First-principles data

| compound | symmetry | case | method | result | observed |
|---|---|---|---|---|---|
| intermetallic TiTa2Mo5 | I4/mmm | neutral Ti_Mo center (next to 8 Mo), 32 atoms/cell | BEEF-vdW | density of states within about 0.4 eV of the Fermi level 0.916 states/eV per atom | - |
| calcium hafnium niobium nitride (Ca4HfNb3N8) | R-3m | O_N center (next to 3 Ca and 3 Nb), 12.5% O doping | r2SCAN meta-GGA | density of states within about 0.4 eV of the Fermi level 0.323 states/eV per atom | - |
| intermetallic Hf2V3Rh | R-3m | neutral Rh_V center, 24 atoms/cell | rev-vdW-DF2 | density of states within about 0.4 eV of the Fermi level 0.930 states/eV per atom | - |
| AlB2-type NbB2 | P6/mmm | neutral H_i center, 24 atoms/cell | AM05 | density of states within about 0.4 eV of the Fermi level 0.329 states/eV per atom | - |
| hafnium platinum antimonide (Hf10PtSb5) | C2 | neutral H_i center, 32 atoms/cell | DFT (PBEsol) | density of states within about 0.4 eV of the Fermi level 0.615 states/eV per atom | - |
| intermetallic Ni2RhAl4 | I4/mmm | - | DFT (PBEsol) | density of states within about 0.4 eV of the Fermi level 0.807 states/eV per atom | - |
| intermetallic Pd2Ag2Al | I4/mmm | neutral V_Ag center, 25 atoms/cell | r2SCAN meta-GGA | density of states within about 0.4 eV of the Fermi level 0.244 states/eV per atom | - |
| D03 Fe3Si | - | - | rev-vdW-DF2 | density of states within about 0.4 eV of the Fermi level 0.917 states/eV per atom; spin polarisation near the Fermi level 6.90 %; largest spin moment on one atom 2.505 μB | ordered moment 2.23 μB (DO3, for Fe, D site, 8 nearest Fe neighbours, neutron diffraction) |